Computed values

When the interstitially N-doped (112)[1$\bar{1}$0] STGB in theta-phase CuAl$_{2}$ (with 1.21 solute atoms per square nanometre) is calculated with DFT-PBEsol (remark: not checked against measurements; may include another fault beside the boundary; a lower structure may exist), the ΔE$_{seg}$, most stable site, referenced to the like site in bulk CuAl$_{2}$ (negative for binding) is -0.13 eV.